crystal & symmetry & theory & shear modulus [GPa] & Young's modulus [GPa] \\
\hline
tetragonal ErAgSn₂ & P4/mmm & r²SCAN+rVV10 & 27 & 73 \\
hexagonal CeOs₃B₂ & P6/mmm & r2SCAN & 133 & 343 \\
tetragonal MnPd₃ & P4/mmm & r2SCAN & 65 & 171 \\
spinel ZnCo₂O₄ & - & r2SCAN & 92 & 243 \\
Gd2W4O15 & P21/c & r²SCAN+U & 28 & 71 \\
tetragonal Hf₂ReB₂ & P4/mbm & r2SCAN & 181 & 435 \\
tetragonal Ba₃LaIn₄ & P4/mmm & r2SCAN & 17 & 42 \\
SrAu2S2 & I41/amd & r2SCAN & 14 & 37 \\
orthorhombic Fe₂CoPt₅ & Pbam & r2SCAN & 97 & 255 \\
Bi2Mn13Al4Si2O28 & C2/m & r²SCAN+U & 54 & 144 \\
hexagonal Mn₃Fe₂Ge₃ & P6₃/mcm & r2SCAN & 49 & 128 \\
orthorhombic La₂CuInS₅ & Pnma & r2SCAN & 36 & 94 \\